DFT results

According to GGA-PBEsol, Cu2HgSnS4 in Ama2, no. 40 has a density of states within about 0.4 eV of the Fermi energy of 0.299 states/eV per atom and a total-energy difference E − E(ordered I-42m) of 63.01 meV atom⁻¹.
At the GGA-PBEsol level, TaPb2 in Fddd, no. 70 (+2% uniaxial strain parallel to [010]) shows a density of states within about 0.4 eV of the Fermi energy of 0.546 states/eV per atom, a strain energy of 3.794 meV atom⁻¹ and a uniaxial tensile stress (negative in compression) of 2.378 GPa.
At the r2SCAN meta-GGA level, LaIrSbO6 in P312, no. 149 shows a density of states within about 0.4 eV of the Fermi energy of 0.404 states/eV per atom, a spin polarization near E_F of -70.41 % and a largest on-site spin moment of 0.654 μB.
At the GGA-PBEsol level, Lu5TiZn6 in Immm, no. 71 (at the lattice parameters of Y5TiZn6) shows a density of states within about 0.4 eV of the Fermi energy of 0.801 states/eV per atom, a spin polarization near E_F of 1.84 %, a G_VRH of 34.46 GPa, a VRH-averaged elastic modulus E of 86.76 GPa, a largest on-site spin moment of 0.673 μB and a Poisson's ratio ν_H in the Hill approximation of 0.259.
According to HSE06 hybrid DFT, Hf2OsAl3 in P63/mmc, no. 194 has a density of states within about 0.4 eV of the Fermi energy of 0.465 states/eV per atom, a G_VRH of 104.4 GPa, a VRH-averaged elastic modulus E of 258.9 GPa, an elastic constant C11 of 279.0 GPa, an elastic constant C12 of 108.4 GPa and an elastic constant C13 of 98.91 GPa.
According to SOGGA11, Al4Nb3C6 in R-3m has a density of states within about 0.4 eV of the Fermi energy of 0.245 states/eV per atom.
According to MS1, Y6AgIn5 in Cmmm, no. 65 has a density of states within about 0.4 eV of the Fermi energy of 0.607 states/eV per atom.
At the GGA-PBEsol level, Mo4GaTe4Se4 in F-43m (+1.5% biaxial strain in the (001) plane, other dimensions held) shows a density of states within about 0.4 eV of the Fermi energy of 0.597 states/eV per atom, a strain energy of 4.194 meV atom⁻¹ and an avg. in-plane stress (+ = tension) of 2.131 GPa.